DFT results

V2W7N10 (Pmm2)
functional: r2SCAN
shear modulus: 211 GPa
Young's modulus E: 520 GPa

ScTiN2 (R-3m)
functional: r2SCAN
shear modulus: 193 GPa
Young's modulus E: 462 GPa

Na3AsSe3 (P2_13)
functional: r2SCAN+rVV10
shear modulus: 13 GPa
Young's modulus E: 32 GPa

CuAl2O4 (P4_122)
functional: r2SCAN+U
shear modulus: 92 GPa
Young's modulus E: 241 GPa

RuSi (Pnma)
functional: PBEsol
shear modulus: 111 GPa
Young's modulus E: 289 GPa

Fe4AlB4 (Immm)
functional: r2SCAN
shear modulus: 163 GPa
Young's modulus E: 396 GPa

MgPd2In (I4/mmm)
functional: r2SCAN
shear modulus: 36 GPa
Young's modulus E: 98 GPa

CsZn3I7 (P3m1)
functional: r2SCAN+rVV10
shear modulus: 8 GPa
Young's modulus E: 19 GPa